Computed values

With PBEsol+D3(BJ), we obtain for Cl6 Cs1 Rb1 Sr2 (Cmmm) a bulk elastic modulus of 27 GPa.

Calculations on Ca2 Cu1 Mg2 (R-3m) with HISS yield a DOS near EF (about ±0.2 eV) of 0.382 states/eV per atom.

With optPBE-vdW, we obtain for a tin-for-aluminum substitution in Al1 Mg6 Zn1 (P-6m2) (1 out of 6) a DOS near EF (about ±0.4 eV) of 0.384 states/eV per atom.

Calculations on Cr5 V3 (Im-3m) with GGA-PBEsol yield a DOS near EF (about ±0.4 eV) of 0.773 states/eV per atom.

With HSE06, we obtain for a (11-20) slab of Bi2 Cs1 Na5 (P3m1) (slab thickness = 5.4 Å) a conduction band minimum below the vacuum level of 2.16 eV.

With MS0, we obtain for Te substituting for Se (site 1 of 3) in MgZr4Se8 (C2/m) (1 in 16) a DOS near EF (about ±0.4 eV) of 0.391 states/eV per atom.

With GGA-PBEsol, we obtain for a (111) slab of Ga1 Ti3 (Pm-3m) (slab thickness = 11.5 Å) a work function Φ of 4.35 eV.

Calculations on a (100) slab of C1 Si1 Zr2 (Pmn2_1) (slab thickness = 6.4 Å) with r²SCAN yield a work function Φ of 3.15 eV.

Calculations on a (11-20) slab of Li1 Na1 O2 (P6_3/mmc) (slab thickness = 8.2 Å) with HSE06 yield a calculated energy gap of 3.66 eV.

With HSE06, we obtain for a (110) slab of K1 Na2 Sb1 (Fm-3m) (slab thickness = 13.6 Å) an IP of 3.46 eV.

With PET-OMat-S (machine-learned potential), we obtain for Mo1 Si1 Ta1 (P-62m) a bulk elastic modulus of 217 GPa.

With r²SCAN, we obtain for Ge1 Mn2 (P-62m) a cell volume per atom of 14.1 Å3/atom.

Calculations on a (100) slab of I5 Li1 Na4 (Immm) (slab thickness = 6.7 Å) with optB88-vdW (remark: doubtful: it includes the strain energy of another functional's geometry) yield a specific surface energy of 0.38 J/m2.

With HSE06, we obtain for a (010) slab of N3 W1 Y1 (C2/m) (slab thickness = 3.6 Å) a mean nearest-neighbour distance of 1.912 Å, a film thickness t from the outermost nuclear positions of 4.308 Å and a closest atom–atom distance of 1.747 Å.

Calculations on Se substituting for As (site 2 of 5) in InAl5As5Sb (Pm) (1 in 20) with LDA (remark: doubtful: it includes the strain energy of another functional's geometry) yield a substitution energy E_sub of 0.27 eV.

Calculations on Co4 Mg1 S8 Zn1 (F-43m) with GGA-PBEsol yield a calculated widest gap in the density of states around EF of 0.551 eV and a calculated HOMO-LUMO energy gap ΔEHL of 0.551 eV.

Calculations on a (110) slab of Nb4 Rh1 Ta3 (P4/mmm) (slab thickness = 4.6 Å) with HISS (remark: doubtful) yield a DOS near EF (about ±0.2 eV) of 0.976 states/eV per atom.

Calculations on Sn4S7Te (Pm) with rev-vdW-DF2 yield a DOS near EF (about ±0.4 eV) of 0.111 states/eV per atom.

With HSE06, we obtain for a silver-for-niobium substitution (site 2 of 2) in beta-NbPt3 (1 out of 8) a substitution energy E_sub of 3.28 eV.

Calculations on a neutral Ca interstitial in Ca2VMnO7 (Cm) (33-atom cell) with r²SCAN yield a total spin magnetic moment of the cell of 8 μ_B and a highest spin magnetic moment among all atomic sites of 2.369 μ_B.

With LDA, we obtain for the (11-20) surface of CsTlZn2Sb2 (P-3m1) (11.3 Å film) (remark: doubtful: it includes the strain energy of another functional's geometry) a specific surface energy of 0.43 J/m2.

With r²SCAN, we obtain for a platinum-for-iridium substitution (14-fold site) in Ir4 Zr3 (R-3) (1 out of 16) a substitution energy E_sub of -0.63 eV.

With GGA-PBEsol, we obtain for a neutral vacant copper site in Cu1 F4 Sr1 (I4/mcm) (cell size N_atoms = 24) a total spin magnetic moment of the cell of 3 μ_B and a highest spin magnetic moment among all atomic sites of 1.112 μ_B.

With r²SCAN, we obtain for a neutral nitrogen interstitial in Ge1 Ti1 V1 (I4/mmm) (cell size N_atoms = 30) a DOS near EF (about ±0.4 eV) of 0.497 states/eV per atom.